First-principles data

Crystal & Space group & Case & Method & Remark & Result \\
\hline
ordered W$_{0.875}$Mo$_{0.125}$ & No. 115 & Mn replacing W (site 3 of 3), 14.3% Mn doping & rev-vdW-DF2 & - & electronic density of states near the Fermi level (within about 0.4 eV) 0.661 states/eV per atom; spin polarization ratio near the Fermi energy 11.40 %; total magnetic moment per cell 0.909 Bohr magnetons; max. atomic spin moment m$_{s}$ 1.009 Bohr magnetons \\
Rb$_{2}$LiCrI$_{6}$ & - & (10-10) film, around 14 Å in thickness, indices relative to the ordered structure's axes & r2SCAN meta-GGA & - & max. atomic spin moment m$_{s}$ 3.146 Bohr magnetons \\
BaMgSnAs2 & Cmc21 & (100) surface, 9.1 Å film & HSE06 hybrid DFT & - & calculated energy gap 0.79 eV \\
FeCoNi$_{3}$Pt$_{3}$ & No. 12 & - & EAM (force field) & - & Hill shear modulus 55.50 GPa; aggregate Young's modulus Y (VRH) 152.5 GPa; ω$_{max}$(Γ) of the simulation cell 261.6 cm⁻¹; isotropic Poisson ratio (VRH) 0.374; longitudinal sound velocity v$_{l}$ (polycrystalline) 4.289 km/s; aggregate shear-wave velocity V$_{S}$ 1.924 km/s \\
Mg$_{2}$IrCuO$_{6}$ & No. 146 & - & rev-vdW-DF2 & - & electronic density of states near the Fermi level (within about 0.4 eV) 0.572 states/eV per atom \\
(010)-oriented Ag$_{2}$Te$_{3}$ surface & No. 71 & thickness t = 8.7 Å & r²SCAN+D3(BJ) & - & workfunction 3.83 eV \\
YAl$_{3}$C$_{3}$ & No. 194 & In replacing Al (3-fold site), on 1 of 18 sublattice sites & LAK & doubtful: it includes the strain energy of another functional's geometry & substitution energy 2.58 eV \\
Ba$_{2}$AgGa$_{4}$Ge$_{3}$ & No. 21 & Zn replacing Ga (site 1 of 3), on 1 of 12 sublattice sites & r²SCAN+D3(BJ) & - & electronic density of states near the Fermi level (within about 0.4 eV) 0.307 states/eV per atom \\
(010)-oriented ThZrTiO$_{6}$ surface & No. 8 & thickness t = 7.8 Å & r²SCAN+rVV10 & - & E$_{vac}$ − E$_{VBM}$ 6.41 eV \\
(0001)-oriented Nb$_{2}$Mo$_{3}$ surface & No. 166 & thickness t = 9.2 Å & HSE06 hybrid DFT & - & electronic density of states near the Fermi level (within about 0.2 eV) 0.839 states/eV per atom \\
ordered LiMg$_{0.5}$Cd$_{0.5}$Bi & No. 115 & Ag replacing Mg, on 1 of 4 sublattice sites & MACE-MPA-0 (machine-learned potential) & - & substitution energy 0.61 eV \\
SrFe$_{2}$OSe$_{2}$ & No. 59 & Na replacing Sr, on 1 of 4 sublattice sites & r²SCAN+rVV10 & not the ground state & total magnetic moment per cell 33 Bohr magnetons; max. atomic spin moment m$_{s}$ 3.387 Bohr magnetons \\